Simulation summary

atomic chlorine adsorbed on tetragonal MoSi2(112) with Si termination / optB88-vdW//rev-vdW-DF2 (remark: the same calculation in rev-vdW-DF2 missed its lab check on binding energies) / harmonic free energy of adsorption at 10 Pa (200 °C) -2.79 eV / harmonic free energy of adsorption at 10 Pa (300 °C) -2.59 eV / harmonic free energy of adsorption at 10 Pa (400 °C) -2.39 eV
cyclo[CH2CH2CH2CHCH] adsorbed on Ru(0001) / r²SCAN+rVV10//rev-vdW-DF2 (remark: the same calculation in rev-vdW-DF2 missed its lab check on binding energies) / harmonic free energy of adsorption at 10 Pa (200 °C) -0.56 eV / harmonic free energy of adsorption at 10 Pa (300 °C) -0.28 eV / harmonic free energy of adsorption at 10 Pa (400 °C) -0.01 eV
adsorbed SiH(CH3)3 on Mo(110) / optB88-vdW//rev-vdW-DF2 (remark: the same calculation in rev-vdW-DF2 missed its lab check on binding energies; some starts fell apart, so it may be short-lived) / harmonic free energy of adsorption at 10 Pa (200 °C) 0.64 eV / harmonic free energy of adsorption at 10 Pa (300 °C) 0.87 eV / harmonic free energy of adsorption at 10 Pa (400 °C) 1.10 eV
surface-bound SiH3OCH3 on silicon-terminated TaSi2(10-12) / optB88-vdW//rev-vdW-DF2 (remark: the same calculation in rev-vdW-DF2 missed its lab check on binding energies) / harmonic free energy of adsorption at 10 Pa (200 °C) 0.18 eV / harmonic free energy of adsorption at 10 Pa (300 °C) 0.45 eV / harmonic free energy of adsorption at 10 Pa (400 °C) 0.71 eV
AlBr3 adsorbed on Al3Sc(111) exposing both Al and Sc atoms / rev-vdW-DF2 (remark: this method missed its lab check on binding energies) / harmonic free energy of adsorption at 10 Pa (200 °C) -0.79 eV / harmonic free energy of adsorption at 10 Pa (300 °C) -0.54 eV / harmonic free energy of adsorption at 10 Pa (400 °C) -0.29 eV
surface-bound CH2CNH on aluminum-terminated RuAl(100) / r²SCAN+rVV10//rev-vdW-DF2 (remark: the same calculation in rev-vdW-DF2 missed its lab check on binding energies) / harmonic free energy of adsorption at 10 Pa (200 °C) -1.01 eV / harmonic free energy of adsorption at 10 Pa (300 °C) -0.72 eV / harmonic free energy of adsorption at 10 Pa (400 °C) -0.44 eV
SiHCl3 adsorbed on Si/Ti-terminated C54-TiSi2(131) (axes a < b < c) / r²SCAN+rVV10//rev-vdW-DF2 (remark: the same calculation in rev-vdW-DF2 missed its lab check on binding energies) / harmonic free energy of adsorption at 10 Pa (200 °C) 0.23 eV / harmonic free energy of adsorption at 10 Pa (300 °C) 0.47 eV / harmonic free energy of adsorption at 10 Pa (400 °C) 0.71 eV
adsorbed CH3CH(CH3)NCH2 on Ni(111) / optB88-vdW//rev-vdW-DF2 (remark: the same calculation in rev-vdW-DF2 missed its lab check on binding energies) / harmonic free energy of adsorption at 10 Pa (200 °C) -0.12 eV / harmonic free energy of adsorption at 10 Pa (300 °C) 0.16 eV / harmonic free energy of adsorption at 10 Pa (400 °C) 0.44 eV
CH3CHCH2 adsorbed on CoSi2(110) exposing both Co and Si atoms / r²SCAN+rVV10//rev-vdW-DF2 (remark: the same calculation in rev-vdW-DF2 missed its lab check on binding energies) / harmonic free energy of adsorption at 10 Pa (200 °C) -0.17 eV / harmonic free energy of adsorption at 10 Pa (300 °C) 0.10 eV / harmonic free energy of adsorption at 10 Pa (400 °C) 0.38 eV
CpH on the Al/Ir-terminated IrAl(110) surface / optB88-vdW//rev-vdW-DF2 (remark: the same calculation in rev-vdW-DF2 missed its lab check on binding energies) / harmonic free energy of adsorption at 10 Pa (200 °C) -0.43 eV / harmonic free energy of adsorption at 10 Pa (300 °C) -0.14 eV / harmonic free energy of adsorption at 10 Pa (400 °C) 0.15 eV
adsorbed HCOOH on Ir(111) / r²SCAN+rVV10//rev-vdW-DF2 (remark: the same calculation in rev-vdW-DF2 missed its lab check on binding energies) / harmonic free energy of adsorption at 10 Pa (200 °C) 0.26 eV / harmonic free energy of adsorption at 10 Pa (300 °C) 0.51 eV / harmonic free energy of adsorption at 10 Pa (400 °C) 0.75 eV
O2 adsorbed on Al-terminated γ-TiAl(110) / RPBE//rev-vdW-DF2 (remark: the same calculation in rev-vdW-DF2 missed its lab check on binding energies; a stray imaginary mode, so a lower structure may lie near; some starts fell apart, so it may be short-lived) / harmonic free energy of adsorption at 10 Pa (200 °C) -0.37 eV / harmonic free energy of adsorption at 10 Pa (300 °C) -0.14 eV / harmonic free energy of adsorption at 10 Pa (400 °C) 0.08 eV